Calculated properties

Within optB88-vdW//rev-vdW-DF2, the reaction SiOC(CH3)(CHC(CH3)(O))* → acac* + Si* on Cu(111) (acac: acetylacetonate) (remark: not checked against measurements) is found to have a ΔrE for separately adsorbed species of 0.57 eV.

Within r²SCAN+rVV10//rev-vdW-DF2, the reaction Mo((CH3)3CNH)N* + H* → MoN* + (CH3)3CNH2* on Mo/N-terminated β-Mo2N(001) (remark: this method puts whole depositions too far uphill) is found to have a ΔrE for separately adsorbed species of 0.96 eV.

Within optB88-vdW//rev-vdW-DF2, the reaction Ru(C2H5)Cp(CO)2* + O* → Ru(C2H5)(CO)2* + cyclo[CH(O)CHCHCHCH]* on Ru(10-15) (remark: this method puts whole depositions too far uphill) is found to have a ΔrE for separately adsorbed species of -0.44 eV.

Within ωB97M-V//r²SCAN+rVV10, the reaction O-Zr(C5H5)(NMe2)2* → O-ZrH(C5H5)(NMe2)* + MeN=CH2 (β-hydride elimination; following O-H* + ZrCp(NMe2)3 → O-Zr(C5H5)(NMe2)2* + HNMe2; the grafted Zr is bonded to one O of the surface) on α-cristobalite SiO2(101) with 4.9 single silanols per nm² (1.63 nm² cell) (remark: not checked against measurements) is found to have a reaction energy including product desorption of 2.30 eV, an E_rxn to the isolated products, best site sampled of 2.24 eV, a reaction energy with products still adsorbed of 1.65 eV and an energy required to desorb the gaseous product of 0.65 eV.

Within optB88-vdW//rev-vdW-DF2, AlI2* → AlI* + I* on Al/Ir-terminated IrAl(110) (remark: this method puts whole depositions too far uphill) is found to have a ΔrE for separately adsorbed species of -0.43 eV.

Within r²SCAN+rVV10, the reaction MoCl5 → MoCl5* (between the inhibitors) at a full inhibitor layer of bis(dimethylamino)dimethylsilane (bound by SiMe2(NMe2)2 + H* → SiC4H12N* + C2H7N; 1.8 per nm²) on amorphous Al2O3 with 7.2×10¹⁴ OH/cm² (1.11 nm² cell) (remark: not checked against measurements; one patch of a glass that a learned potential made; the slab has a lower form) is found to have an adsorbed-product state energy with respect to the isolated reactants of -1.91 eV.

Within r²SCAN on r²SCAN+rVV10 geometries, the reaction Si-O + HCl → Si-Cl + H-O of one molecule with one Si-O bond in porous organosilicate glass (SiCOH) with a CH3:Si ratio of 2:3 (Si27C18O45H54 model) (at one 1.64 Å bond picked for a low transition state, with the attacked Si bonded to 3 O and 1 C, and the leaving O to 2 Si at an angle of 133° to the bond) (remark: the same calculation in r2SCAN+rVV10 missed its lab check on reaction energies; the glass is a bond-switching model) is found to have a ΔE_rxn (vs. free molecule + empty glass, negative = favourable) of 0.24 eV.

Within r²SCAN+rVV10//rev-vdW-DF2, SiClI2_ads → SiI2_ads + Cl_ads on silicon-terminated Mo3Si(110) (remark: not checked against measurements) is found to have a ΔrE for separately adsorbed species of 0.32 eV.

dissociation of adsorbed N2 into 2 adsorbed N atoms on Mo(110) at a B precoverage of 23.2 nm⁻² (1.12 nm² cell) was studied in RPBE//rev-vdW-DF2 (remark: not checked against measurements), where its ΔrE for separately adsorbed species equals -2.12 eV.

The reaction AcOH → C2H4O2* (in which the surface's Si-Si bond parts; AcOH = acetic acid) on H-passivated Si(100)-2×1 with each dimer atom bonded to one H (1.18 nm² cell) was studied in ωB97M-V//r²SCAN+rVV10 (remark: not checked against measurements), where its energy of the adsorbed products relative to the separated reactants, with surface annealing equals -0.82 eV.

CHCHCHC* → CCHCHC* + H* on Al/Ni-terminated NiAl(110) was studied in RPBE//rev-vdW-DF2 (remark: not checked against measurements), where its ΔrE for separately adsorbed species equals 0.31 eV.

The reaction Si-O + HF → Si-F + H-O of one molecule with one Si-O bond in amorphous Si2N2O network (at one 1.64 Å bond picked as typical, with the attacked Si bonded to 1 O and 3 N, and the leaving O to 2 Si at an angle of 114° to the bond) was studied in r²SCAN on r²SCAN+rVV10 geometries (remark: the same calculation in r2SCAN+rVV10 missed its lab check on reaction energies; a learned potential made the glass; the attacked bond doesn't fully break), where its ΔE_rxn (vs. free molecule + empty glass, negative = favourable) equals 1.42 eV.